When Ba3SnS4O in R3m is calculated with MACE-MPA-0 (machine-learned potential), the ΔHf is -1.70 eV/atom. We ran optB88-vdW on Y2S in P6_3mc and found that its calculated E_gap is 0.00 eV. We ran PBEsol on AgCdAlS3 in Cm and found that its V/N is 22.0 A^3/atom. We ran PBEsol on Cr2Rh in Fd-3m (remark: without LO-TO splitting) and found that its ω_max(Γ) is 293 cm⁻¹. When AgGaCl3Br in P1 (+2% uniaxial strain along [100], other dimensions held) is calculated with HSE06, the calculated minimum direct energy gap is 4.750 eV. We ran HSE06 on Al2SiTe in I-42d and found that its V/N is 26.3 A^3/atom. When RuPtO4 in Cmmm is calculated with PBEsol, the N(E) within ~0.4 eV of EF is 0.541 states/eV per atom, the spin polarization around the Fermi energy is 5.87 % and the largest atomic spin magnetic moment is 0.190 μ_B. We ran TASK on AlIn3S6 in Cm (remark: doubtful) and found that its hole eff. mass (directional harmonic avg.) is 0.958 m_0. We ran PBEsol on CsRbPb2I6 in Pmn2_1 and found that its crystallographic density Dx is 5.408 g/cm³, its nearest-neighbor distance averaged over all atoms is 3.285 Å, its length of lattice vector a is 4.744 Å, its lattice parameter b is 10.34 Å, its lattice constant c is 17.45 Å and its d_avg (I site to first-shell neighbours) is 3.219 Å. We ran r2SCAN on CsLaMo2O8 in P-3m1 and found that its effective mass of electrons is 1.41 m_0. We ran PBEsol on CsMgN3O6 in R3 (remark: doubtful) and found that its effective mass of electrons is 3.57 m_0. When CaAg2Se2 in P-3m1 (on the lattice of SrAg2Se2) is calculated with vdW-DF2, the calculated minimum direct energy gap is 0.327 eV. We ran HSE06 on Sc4Se5S in Pm (remark: doubtful: it includes the strain energy of another functional's geometry) and found that its excess enthalpy over a mechanical mixture of P21/m Sc2Se3 and P21/m Sc2S3 is -0.852 meV/atom. When TiCoSi in P-62m (-1.2% uniaxial strain along [11-20]) is calculated with rSCAN, the N(E) within ~0.2 eV of EF is 0.636 states/eV per atom. When Sr6AgN in C2/m is calculated with HSE06, the θD from the mean sound velocity is 158.5 K. We ran PBEsol on YIn2GaN4 in Pmm2 (remark: doubtful) and found that its static dielectric constant ε0 is 13.1.